Q: What does WC give for Ti3Ru4Ni2Al3 [P3m1] (remark: doubtful: it includes the strain energy of another functional's geometry)?
A: The energy relative to the P3̄m1 ordering with 67% unlike pairs is 4.089 meV/atom.